DFT results

Calculations on Na₂H₆SeSO₁₀ (P1, No. 1) with r²SCAN+D4 yield an average volume per atom of 10.9 Å3/atom.
Calculations on substitutional P on the Si site (P_Si) (next to 3 Ge and 1 Si) in GeSi₃ (R3m, No. 160) (+1.5% biaxial strain in the (0001) plane (cubic {111}), 1 in 21 substituted) with PET-OMAD-S (machine-learned potential) yield a substitutional energy of 0.28 eV.
With PBE, we obtain for an ultrathin sheet of In₃AlGa₂Se₆ (remark: doubtful) a VBM depth below vacuum of 6.06 eV.
With PBEsol, we obtain for Ga substituting for Al (site 5 of 5) in WMoAl10 (P312) (1 in 30) a unit-cell edge length a of 4.881 Å, a unit-cell parameter c of 8.815 Å, an avg. dopant–NN distance (12 neighbors) of 2.777 Å and a relative change in mean atomic volume of -0.045 %.
With PBE, we obtain for the (11-20) surface of Si₃CGe₂ (P3m1, No. 156) (3.6 Å thick) a VBM depth below vacuum of 4.90 eV.
Calculations on a (001)-oriented film of Nb₃Au₂ (~8 Å thick) with PW91 yield an electronic DOS in a window of about ±0.2 eV centered on the Fermi energy of 1.098 states/eV per atom.
With PBE, we obtain for a (0001)-oriented film of Cu₃Sn (approx. thickness 9 Å, Rh instead of the outermost Sn) an electron work function of 4.77 eV.
Calculations on an ultrathin sheet of InGaSe₂ (R3m, No. 160) (1-layer slab) with optB88-vdW (remark: doubtful) yield an E_vac − E_CBM of 4.52 eV.
With HSE06@PBE, we obtain for the (11-20) surface of NaNCO (R3m, No. 160) (6.9 Å thick) a calculated min. direct gap of 6.031 eV.
Calculations on the (100) surface of Ga3PAsSb (Imm2) (8.1 Å film) with PET-OMat-S+D3(BJ) (machine-learned potential) yield a surface energy σ of 0.75 J m-2.
Calculations on the (010) surface of SnGeSb₂Te₅ (Cm, No. 8) (9.2 Å thick) with PBEsol yield an electron work function of 4.62 eV.
With PBEsol, we obtain for the (0001) surface of MoPb₂ (P6₄22, No. 181) (7.6 Å thick) a calculated band gap of 0.00 eV.
With PBE+rVV10L, we obtain for substitutional In on the Sn site (In_Sn) (next to 14 Li) in Li₇Sn₂ (Cmmm, No. 65) (substituted fraction x = 1/8) (remark: doubtful: it includes the strain energy of another functional's geometry) a substitutional energy of 0.86 eV.
In experiments on In (tetragonal, In type, I4/mmm), the work function is 4.08 eV. Calculations on the (001) surface of face-centered tetragonal In (20.2 Å thick) with r²SCAN+D3(BJ) yield an electron work function of 4.06 eV.
Calculations on substitutional Pt on the Ni site (Pt_Ni) in NiCo₂S₄ (I4₁/amd, No. 141) (substituted fraction x = 1/4) with r2SCAN yield an electronic DOS in a window of about ±0.4 eV centered on the Fermi energy of 0.486 states/eV per atom.
With PBEsol, we obtain for the (100) surface of Pt₂GeSi (Pmma, No. 51) (4.9 Å thick) an electron work function of 4.99 eV.
With HSE06@PBE, we obtain for the (100) surface of Ga₂AlPAs₂ (I-4m2, No. 119) (5.9 Å thick) a VBM depth below vacuum of 5.61 eV.
When CdTe (phase not stated) is measured, the ionisation energy is 5.78 eV (photothreshold). With r2SCAN, we obtain for the (10-10) surface of cinnabar CdTe (P3₁21, No. 152) (17.0 Å thick) a VBM depth below vacuum of 4.86 eV.
Calculations on a neutral H interstitial in α-SnO (P4/nmm) (under -0.75% of biaxial strain in the (001) plane, 32-atom cell, O-rich) with PBE+D3(BJ) yield an energy of formation of 1.23 eV.
With PBE0, we obtain for a neutral Mg interstitial (Mgᵢ) in MgSe₂O₅ (Pbcn, No. 60) (calculated in a cell of 32 atoms) a calculated largest energy gap near the Fermi level of 4.748 eV and a calculated E_LUMO − E_HOMO of 4.748 eV.
With PBEsol+D3(BJ), we obtain for substitutional Cd on the In site (Cd_In) in a sheet of InGaO₂ (doped with 25% cadmium) a calculated largest energy gap near the Fermi level of 0.385 eV and a calculated E_LUMO − E_HOMO of 0.000 eV.
Calculations on the (11-20) surface of Cd5SSe2Te2 (R3m) (4.5 Å film) with PBE yield a surface energy σ of 0.17 J m-2.
With r2SCAN, we obtain for Sn3SiGe2O12 (P2) a ΔEf of -1.81 eV atom⁻¹.
With LAK, we obtain for ZrTiGeSi₃ (C2, No. 5) an electronic DOS in a window of about ±0.4 eV centered on the Fermi energy of 0.329 states/eV per atom.